DFT results

1. Hf2CoRh (P4/mmm, No. 123): r²SCAN field gradient Vzz (Hf) -2.09 ×10²¹ V/m², field gradient's asymmetry (Hf) 0.00, quadrupole coupling size (Hf) 170 MHz, highest NQR line (Hf) 36.5 MHz, field gradient Vzz (Co) 0.57 ×10²¹ V/m², field gradient's asymmetry (Co) 0.00
2. NbPd12Ga3 (P4/mmm, No. 123): r²SCAN field gradient Vzz (Nb) 0.71 ×10²¹ V/m², field gradient's asymmetry (Nb) 0.00, quadrupole coupling size (Nb) 5.51 MHz, highest NQR line (Nb) 0.919 MHz